DFT results

Compound, Space group, System, Theory, Result
In₂AgBa₃, Cmmm, -, r2SCAN, barium 5p occupation number per atom 6.0; normalized first moment of the occupied Ba 5p projected density of states about EF -14.21 eV; silver 4d occupation number per atom 9.9; normalized first moment of the occupied Ag 4d projected density of states about EF -4.86 eV; indium 5s occupation number per atom 1.7; normalized first moment of the occupied In 5s projected density of states about EF -5.00 eV
HfTe, Pnma, -, r2SCAN, worst-axis ρ0λ 59.7 ×10⁻¹⁶ Ω m²
OsCoYb₂O₆, P-1, -, r²SCAN+U, calculated Eg 0.00 eV
Al₂InMg₅, I4/mcm, -, r2SCAN, "ε′(633 nm) -30; optical dielectric constant (imaginary part, 633 nm) 20"
MoO₂, R3m, -, r²SCAN+U+rVV10, electron effective mass in the ab plane 0.39 mₑ
Pd5Pt2Cu, I4/mmm, -, r2SCAN, volume 14.6 A^3/atom
IrK₃Rb₂O₆, C2/m, -, r2SCAN, valence-band hole effective mass at an angle of 14° to the reciprocal axis c* 16 mₑ; hole mass along the b-axis 26 mₑ; hole effective mass at 14 degrees from the crystallographic a direction 28 mₑ
C₇H₇Cl₂CuNO, P-1, -, r²SCAN+rVV10 shifted to the HSE06 gap, long-wavelength index of refraction 1.82; high-frequency dielectric constant 3.30; index of refraction at 589 nm 1.87; optical anisotropy Δn in the long-wavelength limit 0.316; birefringence at 589 nm 0.354; νd 20
BeCs₄Sb₂, R-3m, 121Sb Mössbauer spectrum, r²SCAN+rVV10, Sb isomer shift relative to InSb 1.01 mm/s; Sb quadrupole interaction eQV_zz 1.68 mm/s; Vzz(Sb) -3.83 ×10²¹ V/m²; (Vxx − Vyy)/Vzz at the Sb site 0.00
Mo₄W₂VNb₂, C2/m, -, r2SCAN, width of the photon-energy range with hyperbolic dispersion 0.00 eV; average interband ε₂ between 800 and 2500 nm 39
Ru₃FeHf₄, Pmmm, -, r2SCAN, electronic density of states at the Fermi level N(EF) 0.22 per eV per atom
K₂PtP₂O₈, P-3, -, r2SCAN, formation energy relative to the convex hull 21 meV per atom; cohesive energy per atom 4.84 eV per atom; ρ 4.10 g/cc; formation energy with SOC -2.018 eV per atom
CdTiP₂O₈, C2/m, -, r²SCAN with spin–orbit coupling, r2SCAN gap with SOC 2.59 eV
Ga₂VZr₆, P-62m, -, r2SCAN, imaginary part of the interband dielectric function at 3 eV 17; imaginary part of the interband dielectric function at 5 eV 8.5
Ga₂NbHf₂, P4/mbm, -, r2SCAN, Bader partial charge averaged over Hf sites 1.31 e; Bader partial charge averaged over Nb sites 0.22 e; Bader partial charge averaged over Ga sites -1.42 e
NpBa₂K₂O₆, C2/m, -, r²SCAN+U, Ba quadrupolar coupling constant CQ (absolute value) 97.1 MHz; Ba NQR frequency ν_NQR (highest line) 50.3 MHz